compound & symmetry & method & result \\
\hline
C₁₂H₂₁NO₃S & P2₁, no. 4 & r²SCAN+rVV10 shifted to the HSE06 gap & photon energy hν at the 1 per micron onset of direct absorption 6.31 eV; computed offset of the absorption onset above the band gap 0.13 eV; photon energy hν at the 10 per micron onset of direct absorption 6.58 eV; direct-transition absorption coefficient α(589 nm) 0.00 per μm; limiting efficiency of a 0.5-micrometre-thick solar cell based on the direct absorption spectrum 0.0 % \\
AcAgTlCl₅ & C2/c, no. 15 & r²SCAN+rVV10 & mean Bader charge on thallium atoms 0.76 e; mean Bader charge on silver atoms 0.59 e; mean Bader charge on actinium atoms 2.26 e; mean Bader charge on chlorine atoms -0.72 e \\
Ti₅InSe₂S₆ & C2/m, no. 12 & r2SCAN meta-GGA & bulk-to-shear modulus ratio 1.59; longitudinal speed of sound 5.20 km/s; transverse acoustic velocity 3.04 km/s; vm 3.37 km/s; Debye temp. 374 K; minimum lattice thermal conductivity 0.87 W/(m·K) \\
Pd₈Fe₂Sb & C2/m, no. 12 & r2SCAN meta-GGA & Fe 3d partial density of states at the Fermi level per eV per Fe atom 0.81; Pd 4d partial density of states at the Fermi level per eV per Pd atom 0.30; Sb 5s partial density of states at the Fermi level per eV per Sb atom 0.086; Sb 5p partial density of states at the Fermi level per eV per Sb atom 0.41 \\
Sr₃Ba₃As₄P₂ & P6̄2m, no. 189 & r²SCAN+rVV10 & shear modulus μ 21.7 GPa; Young's modulus of elasticity 55.5 GPa; Poisson's coefficient ν 0.28; density 4.44 g/cm^3; B 42.2 GPa; universal elastic anisotropy index 0.08 \\
GaPd₆Sr₂Ge & C2/m, no. 12 & r2SCAN meta-GGA & density of states at the Fermi energy 0.31 per eV per atom \\
Fe₂BP₃O₁₂ & P6₃/m, no. 176 & r²SCAN+U & bulk-to-shear modulus ratio 1.56; longitudinal speed of sound 6.49 km/s; transverse acoustic velocity 3.82 km/s; vm 4.23 km/s; Debye temp. 557 K; minimum lattice thermal conductivity 1.5 W/(m·K) \\
Zr₃Sc₁₃ & Amm2, no. 38 & r2SCAN meta-GGA & net magnetization 0.00 μB/atom \\
CoFe₂Si & P4mm, no. 99 & r2SCAN meta-GGA & shear modulus μ 114 GPa; Young's modulus of elasticity 290 GPa; Poisson's coefficient ν 0.27; density 7.53 g/cm^3; B 213 GPa; universal elastic anisotropy index 0.33 \\
AgRhSc₆ & I4/mmm, no. 139 & r2SCAN meta-GGA & Bader volume averaged over Sc sites 18.3 Å³; Bader volume averaged over Rh sites 31.7 Å³; Bader volume averaged over Ag sites 28.2 Å³ \\
MgHTe & C2/m & r²SCAN+rVV10 & density of states effective mass of holes 6.0 m_0; effective DOS Nv (T = 300 K) 3.7e+20 cm^-3; E(VB) − E(VB−1) 0.05 eV \\
SrPt4In & F-43m & r2SCAN meta-GGA & mean Bader charge on strontium atoms 1.38 e; mean Bader charge on platinum atoms -0.53 e; mean Bader charge on indium atoms 0.73 e \\